Compound & Space group & Method & Result \\
\hline
FeLa & R-3m & r2SCAN+rVV10 & mean Bader atomic volume of lanthanum 28.7 Å³; mean Bader atomic volume of iron 20.0 Å³ \\
WSnSrO6 & P-31c & r2SCAN with spin–orbit coupling & spin-orbit-induced spin splitting in the valence band 0.00 meV; valence-band spin-splitting constant 0.00 eV Å; conduction-band spin splitting 0.00 meV; CB spin-splitting coefficient α 0.00 eV Å \\
AlInSrTe4 & P4/nbm & r2SCAN+rVV10 & Vzz at the Te nucleus -29.4 ×10²¹ V/m²; EFG asymmetry parameter η at the Te site 0.57 \\
CrMgBiO5 & P2_1/c & r2SCAN+U & n(Bi 6s) per atom summed over filled states 1.7; bismuth 6s band centre (filled states only, valence band top at zero) -9.52 eV; n(Bi 6p) per atom summed over filled states 1.3; bismuth 6p band centre (filled states only, valence band top at zero) -4.95 eV; n(Cr 3d) per atom summed over filled states 3.9; chromium 3d band centre (filled states only, valence band top at zero) -5.04 eV \\